According to rMS-RPBEl, rhombohedral Co1 F6 Y1 in #148 (cell parameters taken from InCoF6) (remark: doubtful: the average over energy may be far from the value at the Fermi level itself, and can even change the other way) has an average DOS within approximately ±0.2 eV of the Fermi level of 0.669 states/eV per atom.